Calculated properties

Formula	Space group	Theory	Bulk modulus B [GPa]
Sc3Ta2TlB8Bi	P3m1	r2SCAN meta-GGA	109